C at the asymmetric 61.9° grain boundary (1 -5 5)/(-7 -1 1) (Σ17) in fluorite CoSi2, lowest arrangement found, 3.96 solute atoms per nm²
functional: GGA-PBEsol
remark: not checked against measurements; a lower structure may exist
segregation energy from its most stable site in bulk CoSi2 (negative if bound) (mean per solute atom): -1.00 eV